Calculated properties

- CH₃CH(CH₃)OH(ads) → CH₃CH(CH₂)OH(ads) + H(ads) on Rh(111) at a F precoverage of 9.9 nm⁻², 1.01 nm² of surface per periodic cell: optB88-vdW//rev-vdW-DF2 (remark: the same calculation in rev-vdW-DF2 missed its lab check on clean surfaces' barriers; any barrier to entering the layer is left out) transition-state level on the energy profile, with the gas-phase reactant as zero -0.83 eV
- MoO₂I₂(ads) → MoOI₂(ads) + O(ads) on Mo(110) at a Si precoverage of 10.7 nm⁻², 1.12 nm² of surface per periodic cell: rev-vdW-DF2 (remark: this method missed its lab check on clean surfaces' barriers; the surface itself rearranges; the layer rearranges into a higher form than its reference, and a lower one may exist; DFT didn't follow the whole path; a reactant or product has no intact minimum) transition-state level on the energy profile, with the gas-phase reactant as zero -3.32 eV, ΔΔE_TS (covered − clean, each vs. gas phase) 2.54 eV
- reaction Ru(CH2CHCH2)2(cod)* → Ru(CH2CHCH2)(cod)* + CH2CHCH2* on Ru(0001) precovered with 7.5 NH per nm², 1.59 nm² cell, cod: 1,5-cyclooctadiene: RPBE//rev-vdW-DF2 (remark: the layer has a lower arrangement that the search missed) transition-state level on the energy profile, with the gas-phase reactant as zero 2.18 eV
- reaction Ir(EtCp)(cod)* → Ir(cyclo[CCH2CH2CHCHCH2CH2CH])(EtCp)* + H* on Ir(211) precovered with 7.7 NH per nm², 1.82 nm² cell, cod: 1,5-cyclooctadiene: RPBE//rev-vdW-DF2 (remark: any barrier to entering the layer is left out) transition-state level on the energy profile, with the gas-phase reactant as zero 2.03 eV